DFT results

[r2SCAN] H interstitial defect in a low-density amorphous InGaZnO₄ network (5.24 g cm⁻³), charge +1, as a hydroxyl whose O is bonded to In at 2.20 Å, In at 2.22 Å, In at 2.22 Å, with the next O 1.77 Å from H (remark: a learned potential made the glass; this method's wavenumbers just missed their lab check): O-H stretching frequency in the harmonic approximation = 3328 cm-1, bond length d(O-H) = 0.982 Å, q_Bader(H) = 0.59 e
[r2SCAN] interstitial hydrogen in amorphous indium gallium zinc oxide (In:Ga:Zn = 1:3:2), charge -1, as a hydroxyl whose O is bonded to Zn at 2.13 Å, In at 2.24 Å, In at 2.31 Å, with the next O 2.28 Å from H (remark: a learned potential made the glass; this method's wavenumbers just missed their lab check): O-H stretching frequency in the harmonic approximation = 3622 cm-1, bond length d(O-H) = 0.974 Å, q_Bader(H) = 0.59 e
[r2SCAN] interstitial H in amorphous In-Ga-Zn oxide (In:Ga:Zn = 2:2:1), charge +1, as a hydroxyl whose O is bonded to Ga at 1.93 Å, Zn at 2.05 Å, In at 2.24 Å, with the next O 2.03 Å from H (remark: a learned potential made the glass; this method's wavenumbers just missed their lab check): O-H stretching frequency in the harmonic approximation = 3488 cm-1, bond length d(O-H) = 0.980 Å, q_Bader(H) = 0.62 e
[r2SCAN] interstitial hydrogen in amorphous indium gallium zinc oxide (In:Ga:Zn = 5:1:3), charge +1, as a hydroxyl whose O is bonded to In at 2.18 Å, Zn at 2.20 Å, In at 2.25 Å, with the next O 2.0 Å from H (remark: a learned potential made the glass; this method's wavenumbers just missed their lab check): O-H stretching frequency in the harmonic approximation = 3474 cm-1, bond length d(O-H) = 0.978 Å, q_Bader(H) = 0.58 e
[r2SCAN] interstitial hydrogen in amorphous indium gallium zinc oxide (In:Ga:Zn = 2:3:1), charge +1, as a hydroxyl whose O is bonded to Ga at 1.97 Å, Ga at 1.97 Å, with the next O 2.18 Å from H (remark: a learned potential made the glass; this method's wavenumbers just missed their lab check): O-H stretching frequency in the harmonic approximation = 3604 cm-1, bond length d(O-H) = 0.974 Å, q_Bader(H) = 0.60 e
[r2SCAN] hydrogen interstitial (H_i) in amorphous Ga-Zn oxide with Ga:Zn = 1:1, charge +1, as a hydroxyl whose O is bonded to Ga at 1.88 Å, Zn at 2.07 Å, Zn at 2.27 Å, with the next O 1.71 Å from H (remark: a learned potential made the glass; this method's wavenumbers just missed their lab check): O-H stretching frequency in the harmonic approximation = 3042 cm-1, bond length d(O-H) = 1.001 Å, q_Bader(H) = 0.61 e
[r2SCAN] interstitial hydrogen in amorphous indium gallium zinc oxide (In:Ga:Zn = 1:4:1), charge +1, as a hydroxyl whose O is bonded to Ga at 1.84 Å, Zn at 2.05 Å, with the next O 1.96 Å from H (remark: a learned potential made the glass; this method's wavenumbers just missed their lab check): O-H stretching frequency in the harmonic approximation = 3434 cm-1, bond length d(O-H) = 0.981 Å, q_Bader(H) = 0.62 e
[r2SCAN] hydrogen interstitial (H_i) in amorphous In-Ga oxide with In:Ga = 2:1, charge +1, as a hydroxyl whose O is bonded to In at 2.19 Å, In at 2.26 Å, with the next O 2.07 Å from H (remark: a learned potential made the glass; this method's wavenumbers just missed their lab check): O-H stretching frequency in the harmonic approximation = 3454 cm-1, bond length d(O-H) = 0.982 Å, q_Bader(H) = 0.61 e
[r2SCAN] interstitial hydrogen in amorphous indium gallium zinc oxide (In:Ga:Zn = 3:1:1), charge +1, as a hydroxyl whose O is bonded to Ga at 1.94 Å, Zn at 2.06 Å, with the next O 2.21 Å from H (remark: a learned potential made the glass; this method's wavenumbers just missed their lab check): O-H stretching frequency in the harmonic approximation = 3633 cm-1, bond length d(O-H) = 0.972 Å, q_Bader(H) = 0.59 e
[r2SCAN] hydrogen interstitial (H_i) in amorphous In-Ga oxide with In:Ga = 1:2, charge +1, as a hydroxyl whose O is bonded to In at 2.10 Å, In at 2.19 Å, with the next O 1.82 Å from H (remark: a learned potential made the glass; this method's wavenumbers just missed their lab check): O-H stretching frequency in the harmonic approximation = 3386 cm-1, bond length d(O-H) = 0.982 Å, q_Bader(H) = 0.60 e
[r2SCAN] interstitial H in amorphous In2O3, charge +1, as a hydroxyl whose O is bonded to In at 2.14 Å, In at 2.28 Å, In at 2.34 Å, with the next O 1.52 Å from H (remark: a learned potential made the glass; this method's wavenumbers just missed their lab check): O-H stretching frequency in the harmonic approximation = 2522 cm-1, bond length d(O-H) = 1.027 Å, q_Bader(H) = 0.63 e
[r2SCAN] hydrogen interstitial (H_i) in amorphous Ga-Zn oxide with Ga:Zn = 5:1, charge +1, as a hydroxyl whose O is bonded to Ga at 2.08 Å, Ga at 2.10 Å, Ga at 2.14 Å, with the next O 2.28 Å from H (remark: a learned potential made the glass; this method's wavenumbers just missed their lab check): O-H stretching frequency in the harmonic approximation = 3665 cm-1, bond length d(O-H) = 0.970 Å, q_Bader(H) = 0.59 e